When Cu2ZnGeTe2S2 (C2, no. 5) is calculated with HSE06 + spin-orbit coupling, the undoped Seebeck coefficient with scattering by density of states (600 K) is -658 μV/K and the undoped Seebeck coefficient with scattering by density of states (900 K) is -456 μV/K.
When Ba4VN4 (P-1, no. 2) is calculated with r2SCAN + spin-orbit coupling (remark: The undoped crystal's own electrons and holes change the coefficient by 10 μV/K or more up to 10¹⁹ per cm³ at 300 K, up to 10²⁰ at 600 K and up to 10²⁰ at 900 K, and the second set's often at heavier doping and lower temperature too. Those values, of which some even have their sign reversed, hang on the gap, and on giving electrons and holes the same relaxation time. r2SCAN usually makes a gap too narrow. HSE06 gives these bands a gap of 0.36 eV), the undoped Seebeck coefficient with scattering by density of states (300 K) is -129 μV/K, the undoped Seebeck coefficient with scattering by density of states (600 K) is -18 μV/K and the undoped Seebeck coefficient with scattering by density of states (900 K) is 16 μV/K.
We ran HSE06 + spin-orbit coupling on Te2Se (R3m, no. 160) and found that its undoped Seebeck coefficient with scattering by density of states (300 K) is -675 μV/K, its undoped Seebeck coefficient with scattering by density of states (600 K) is -328 μV/K and its undoped Seebeck coefficient with scattering by density of states (900 K) is -211 μV/K.
We ran r2SCAN + spin-orbit coupling on Sr2CaPN (P4/mmm, no. 123) (remark: The undoped crystal's own electrons and holes change the coefficient by 10 μV/K or more up to 10¹⁹ per cm³ at 900 K, and the second set's often at heavier doping and lower temperature too. Those values hang on the gap, and on giving electrons and holes the same relaxation time. r2SCAN usually makes a gap too narrow. HSE06 gives these bands a gap of 1.06 eV) and found that its undoped Seebeck coefficient with scattering by density of states (600 K) is -460 μV/K and its undoped Seebeck coefficient with scattering by density of states (900 K) is -313 μV/K.
When BiInSe3 (R3m, no. 160) is calculated with HSE06 + spin-orbit coupling, the undoped Seebeck coefficient with scattering by density of states (300 K) is -542 μV/K, the undoped Seebeck coefficient with scattering by density of states (600 K) is -319 μV/K and the undoped Seebeck coefficient with scattering by density of states (900 K) is -232 μV/K.
We ran HSE06 + spin-orbit coupling on NaNbSe2 (P63/mmc) and found that its undoped Seebeck coefficient with scattering by density of states (600 K) is 419 μV/K and its undoped Seebeck coefficient with scattering by density of states (900 K) is 237 μV/K.
When β-FeP4 (C2/c) is calculated with r2SCAN + spin-orbit coupling (remark: The undoped crystal's own electrons and holes change the coefficient by 10 μV/K or more up to 10¹⁸ per cm³ at 900 K, and the second set's often at heavier doping and lower temperature too. Those values hang on the gap, and on giving electrons and holes the same relaxation time. r2SCAN usually makes a gap too narrow), the undoped Seebeck coefficient with scattering by density of states (600 K) is -110 μV/K and the undoped Seebeck coefficient with scattering by density of states (900 K) is -54 μV/K.
When Cu2CdSiSe4 (I-42m, no. 121) is calculated with HSE06 + spin-orbit coupling, the undoped Seebeck coefficient with scattering by density of states (900 K) is -798 μV/K.